{"formula": "monoclinic Ga2O3", "case": "Ca_Ga-Cl_O associate, charge +1, spin 1/2, on the O site with 3 Ga at a mean 1.91 Å and the Ga site with 6 O at a mean 2.00 Å, about C1 symmetry, nucleus: Ga with 4 O at 1.83 to 1.87 Å, 4.32 Å from the atom with the most spin", "xc": "HSE", "CQ(⁶⁹Ga) [MHz]": 15.6, "asymmetry parameter η": 0.89, "∫(ρ↑ − ρ↓) dV over the atom's Voronoi cell [electrons]": 0.001, "atomic p spin population ρp (PAW sphere) [electrons]": 0.001, "integrated d spin density inside the atomic PAW sphere [electrons]": 0.001}
{"formula": "GaN", "case": "Fe_Ga-Zn_Ga associate, charge -1, spin 5/2, about Cs symmetry, nucleus: Ga with 4 N at 1.94 to 1.95 Å, 3.19 Å from the atom with the most spin, mean of 2 alike, the lower in isotropic coupling's size of 2 such", "xc": "DD-PBE0 on HSE06 geometries", "CQ(⁶⁹Ga) [MHz]": -1.85, "∫(ρ↑ − ρ↓) dV over the atom's Voronoi cell [electrons]": 0.009}
{"formula": "InGaZnO4", "sg": "P2/m", "case": "N on O's site next to N on O's site, Ga and Zn ordered in rows, charge -1, spin 1/2, on the O site with 2 Ga and 2 Zn at a mean 2.03 Å and the O site with 2 Ga and 2 Zn at a mean 2.03 Å, about C1 symmetry, nucleus: Ga with 2 N at 1.87 to 1.94 Å and 2 O at 1.90 to 1.98 Å, 1.94 Å from the atom with the most spin", "xc": "HSE", "CQ(⁶⁹Ga) [MHz]": -40.7, "asymmetry parameter η": 0.76, "∫(ρ↑ − ρ↓) dV over the atom's Voronoi cell [electrons]": -0.007, "s-projected spin magnetization within the atom's PAW sphere [electrons]": -0.006, "atomic p spin population ρp (PAW sphere) [electrons]": -0.010, "integrated d spin density inside the atomic PAW sphere [electrons]": 0.004}